Computed values

At the BEEF-vdW level, InSnIBr₂ (C2/m) shows an energy of mixing from InSnI3 and InSnBr3 in the C2/m structure of 2.110 meV/atom.